First-principles data

Crystal; Symmetry; System; Theory; Density of states within about 0.4 eV of the Fermi energy [states/eV per atom]
SnHfS2Te2; P3m1, #156; neutral S vacancy (site 1 of 4), 36 atoms per supercell; rVV10; 0.499